DFT results

hydrogen substituting for a single rhodium atom 3.3 Å beneath the silicon-terminated (011) surface of RhSi in the MnP structure (b < a < c setting, H off-centre in the vacancy, vacancy formation included) was studied in RPBE on rescaled rev-vdW-DF2 geometries (remark: the same calculation in rev-vdW-DF2 missed its lab check on pure metals), where its ΔE_sub for H replacing Rh, gas-phase ½ H2 and solid Rh references equals 2.83 eV. the reaction Rh(EtCp)(chd)* → Rh(cyclo[CH2CHCHCHCHCH])(EtCp)* + H* on Rh(211) (chd: 1,3-cyclohexadiene) was studied in RPBE//rev-vdW-DF2 (remark: an adsorbate's ring lies on the surface, and has nearly left its metal; further bonds break past the saddle), where its activation energy (Ea) relative to the adsorbed reactant state equals 0.62 eV. Within DFT-r2SCAN, an In atom (bonded to 4 O; to 5 O without the defect; 2.22 Å from the defect) at an O vacancy (charge 0; the missing O was bonded to 2 In and 1 Ga; nearest metals Ga at 1.5 Å, In at 1.7 Å, In at 2.2 Å, Ga at 3.3 Å and Ga at 3.5 Å) in amorphous In-Ga-Zn oxide (In:Ga:Zn = 1:1:2) (remark: such values missed their lab check, which had only other elements; a learned potential made the glass) is found to have a quadrupole coupling constant C_Q of ¹¹⁵In of 247 MHz and an electric field gradient asymmetry parameter of 0.15. Within DFT-PBEsol, the band of the O-H stretch of OH bonded to Hf and two Zr (one mode per cell) at the reacting site after the step O-H* + HfCl4 → O-HfCl3* + HCl on hydroxylated (001) face of monoclinic-phase ZrO2 with bridge-bonded OH at an areal density of 7.5 nm⁻² (in-plane cell area of 1.1 nm²) (remark: not checked against measurements; the product may have lower forms) is found to have an IIR per cell (E ⊥ surface) of 0.0 km/mol. the reaction Cu(hfac)2(g) + 2 [Al(CH3)2Cl]2(g) + 21/2 H2(g) → CuAl(s) + Al(hfac)(CH3)2(g) + 2 Al(CH3)Cl2(g) + CH3CCH(g) + C2H4(g) + 4 CH4(g) + 2 H2O(g) + 6 HF(g) (hfac: hexafluoroacetylacetonate) was studied in ωB97M-V with measured sublimation enthalpies and rev-vdW-DF2's formation energy of the solid (remark: this method missed its lab check), where its enthalpy of reaction at 298 K equals -4.96 eV. Al on Si's site next to Te on Si's site in diamond cubic Si in Fd-3m (net spin 0 μB at charge +1 and 1 μB at charge 0) was studied in DFT-r2SCAN (remark: depends on the cell's size; such barriers missed their lab check, and real ones can be far lower), where its Eb,n (classical, CC diagram, q = +1 before capture) equals 0.02 eV and its activation barrier for capture of an electron at charge +1, Marcus model equals 0.01 eV. A Si atom (bonded to 1 Br at 2.22 Å and 3 Si at 2.32 to 2.40 Å; bonded to the added Br; 0.9 Å into the Si from the interface) at a Si dangling bond (backed by three Si, a model of the Pb1 centre) with added Br (charge 0; at the interface) in a stack of SiO2 on Si(001) was studied in HSE06 ΔSCF (remark: atoms' shifts narrowly missed their lab check; one small model of the interface; the frozen core made Si's shifts 12% too large in test molecules), where its defect-induced shift in the Si 2p binding energy of the same atom equals 0.60 eV. Within DFT-HSE06, vanadium replacing silicon complexed with a hydrogen interstitial in 4H-carborundum in P63mc (4H polytype, charge 0, spin 1, on the quasi-cubic site of Si, about Cs symmetry, nucleus: C with 3 Si at 1.84 Å and 1 V at 1.97 Å, 1.97 Å from the atom with the most spin, mean of 2 alike) is found to have an A_iso(¹³C) of -11.0 MHz, a ¹³C anisotropic hyperfine parameter b (A∥ = a + 2b) of 1.50 MHz, a net unpaired spin inside the atomic Voronoi polyhedron of -0.005 electrons, an integrated s spin density inside the atomic PAW sphere of -0.004 electrons and a Np↑ − Np↓ in the atom's PAW sphere of -0.019 electrons.